silicon-rich amorphous SiN:H network in which H makes up 13% of the atoms (Si₅₂N₅₆H₁₆ cell), reaction Si-Si + H2 → Si-H + H-Si of one molecule with one Si-Si bond, at one 2.26 Å bond picked for a low transition state, with the attacked Si bonded to 3 N and 1 Si, and the leaving Si to 3 N and 1 Si at angles of 96°, 109° and 122° to the bond, with the molecule beside it, before it reacts
functional: r²SCAN+rVV10
remark: the glass is a bond-switching model
separation between the attacked Si and the departing Si: 2.26 angstrom
Si–H attack distance (target atom to the attacking atom of the molecule): 3.41 angstrom
d(H_attacking–H_transferred): 0.75 angstrom
Si(leaving)–H(transferred) distance: 6.19 angstrom